CoAlSi (space group P21/m), Pd substituting for Co, 1 in 12 | r2SCAN | ΔE_sub: 0.35 eV
Hf3Zr5N8 (space group R-3m), F substituting for N (next to 3 Hf and 3 Zr), 1 in 16 | r2SCAN+SOC (remark: doubtful: it includes the strain energy of another functional's geometry) | ΔE_sub: 0.76 eV
cobalt boride CoB (space group I4_1/amd), Mn_Co, 1 in every 16 substituted | r2SCAN (remark: doubtful: it includes the strain energy of another functional's geometry) | ΔE_sub: -0.33 eV
Al2ZnO4 spinel (space group Fd-3m), Br_O, 1 in every 16 substituted | PBEsol | ΔE_sub: 7.10 eV